formula  space group  system  method  average volume per atom [Å3/atom]
ZrTaNb2N4  P-6m2  uniaxial strain ∥ [0001]: +3%  PET-MAD-S 1.6 (machine-learned potential)  11.2